r2SCAN+rVV10 gives the thortveitite-structured Sc2Si2O7(111)/Re(0001) interface (remark: this method failed a lab check: a work of adhesion's change between two substrates) a work of separation of 1.49 J/m², a work of adhesion (at most twice the metal's surface energy) of 1.49 J/m² and a contact angle of 122 degrees.

r2SCAN+rVV10 gives hexagonal MoTe2(0001)/trigonal La2O2S(0001) a work of separation of 0.365 J/m², a shortest distance across of 3.25 Å and an interface dipole of 0.116 eV.

r2SCAN+rVV10 with HSE06 band edges predicts that Fm-3m RbCl(110) on Fm-3m PbTe(110), fit 3 has a valence offset (film less substrate) of -3.32 eV and a conduction offset (film less substrate) of 2.58 eV.

DFT-r2SCAN predicts that the (10-1) surface of NbW9 [P-1] has a surface energy of 3.42 J/m2.

r2SCAN+rVV10 with HSE06 band edges gives cubic KMgF3(100) deposited on palmierite-type Sr3V2O8(0001) a valence offset (film less substrate) of -2.41 eV and a conduction offset (film less substrate) of 2.15 eV.

r2SCAN+rVV10 gives P63/mmc MoTe2(0001) on P-3m1 BaMg2As2(0001) a work of separation of 0.395 J/m², a shortest distance across of 3.17 Å and an interface dipole of 0.0520 eV.

r2SCAN+rVV10 predicts that cubic CaF2(111)/monoclinic ScAl3N4(010) [wurtzite (11-20)] has a work of separation of 1.01 J/m², a shortest distance across of 1.77 Å and an interface dipole of -0.684 eV.

r2SCAN+rVV10 with HSE06 band edges gives Pnma Cr3C2(100) on Fd-3m C(100), fit 3 (remark: this method failed a lab check: a barrier's change between two metals on one substrate) an electron barrier of 4.31 eV and a hole barrier of 0.995 eV.

r2SCAN+rVV10 predicts that L12 VRh3(100)/hexagonal GaN(11-20) has a shortest distance across of 1.87 Å and an interface dipole of 0.529 eV.

r2SCAN+rVV10 predicts that Fm-3m BaO(100) on Immm CsO(011) has a work of separation of 0.307 J/m², a shortest distance across of 3.14 Å and an interface dipole of 0.565 eV.

r2SCAN+rVV10 predicts that Be2C2Si [P42/nmc, No. 137] has an energy of formation of -0.12 eV/atom.

r2SCAN with HSE06 band edges predicts that an Os/ZnSe(001) Schottky contact (remark: this method failed a lab check: a barrier's change between two contacts on one III–V crystal; this method failed a lab check: a barrier's change between two nitrides or other such compounds on Si or Ge) has an electron barrier of 1.64 eV and a hole barrier of 0.646 eV.